Calculated properties

BaBe₂Sb₂ (I4/mmm, tetragonal) by HSE06 hybrid DFT (remark: doubtful) -> calculated E_g^dir 0.468 eV
In₅GaP₅As (Pmm2, orthorhombic), in the In₅GaP₅Sb lattice by DFT (PBEsol) -> calculated E_g^dir 0.239 eV
C40 chromium disilicide (P6₂22, hexagonal), uniaxially strained by -2.4% along [0001] by PBE0-1/3 -> calculated E_g^dir 2.925 eV; vs experimental value: unstrained CrSi2 (P6222): smallest direct gap = 0.67 eV (optical absorption)
Mg2ZnO3 (I4/mmm), +2.4% uniaxial strain along [110], other dimensions held by HSE06 hybrid DFT -> calculated E_g^dir 4.937 eV
Cs₂AuScH₆ (Cm, monoclinic) by DD-RSH-CAM -> calculated E_g^dir 4.744 eV
InGa3As4 (Amm2) by r2SCAN0 -> calculated E_g^dir 1.768 eV; vs experimental value: In0.25Ga0.75As (alloy, F-43m): band gap = 1.18 eV (film, strained on GaAs, optical measurement)
Cu₂TiS₃ (C2/m, monoclinic), in the Cu₂HfS₃ lattice by HSE06 hybrid DFT -> calculated E_g^dir 1.514 eV
Na₃HF₂ (Immm, orthorhombic), uniaxially strained by -1.6% along [001] by evGW0@r2SCAN -> calculated E_g^dir 9.765 eV